compound	space group	system	functional	remark	result
tetragonal ditungsten nitride (W2N)	I4_1/amd	point defect Cr(W)	PBEsol on r²SCAN geometries	not checked against measurements; the host's order may not be its lowest	defect formation energy of dissolved Cr, chemical potentials fixed by bulk Cr and bulk W -0.30 eV
MgZnO2 (Pmc21) with H on 6.25% of the O sites (2.6×10²¹ cm⁻³)	-	ordered alloy, periodic array of neutral dopants, site beside 2 Mg and 2 Zn, at the undoped r2SCAN lattice, site symmetry m, no spin-orbit coupling	HSE06 on r²SCAN geometries	this method missed its lab check; another form is close in energy, and other methods may prefer it	calculated change in the gap between the host-like VBM and CBM on doping 0.312 eV
4H-silicon carbide	P6_3mc	C self-interstitial complexed with vanadium incorporated on the Si sublattice, 4H polytype, charge +1, spin 1, on the quasi-cubic site of Si, about C3v symmetry, nucleus: V with 5 C at 1.75 to 2.24 Å and 3 Si at 2.58 Å, part of the defect and with the most spin	DFT-HSE06	transition-metal guests' couplings missed their lab check; the ground state is unsure; the orbital term is left out, and may be large	⁵¹V anisotropic hyperfine coupling constant b (A∥ = A_iso + 2b) 4.88 MHz
hydroxylated hexagonal La2O3(0001), with 10.0 OH per nm²	-	band of the O-H stretch of weakly hydrogen-bonded OH bonded to Hf and two La (one mode per cell) at the reacting site after the step O-H* + HfCl4 → O-HfCl3* + HCl, 1.2 nm² cell	rev-vdW-DF2	such values missed their lab check in r2SCAN+rVV10; one of several forms of this termination; the product may have lower forms	harmonic normal-mode frequency 3561 cm⁻¹